4H-silicon carbide in P6_3mc, Mg on the Si site neighboring N on the C site (MgSi–NC), 4H polytype, charge +1, spin 1, on the hexagonal site of C and the quasi-cubic site of Si, about Cs symmetry, nucleus: Si with 4 C at 1.87 to 1.90 Å, 1.87 Å from the atom with the most spin, mean of 2 alike
functional: PBEsol on HSE06 geometries
remark: the isotropic part lacks core polarization
isotropic ²⁹Si hyperfine parameter A_iso: 6.79 MHz
anisotropic ²⁹Si hyperfine constant b (A∥ = a + 2b): -0.59 MHz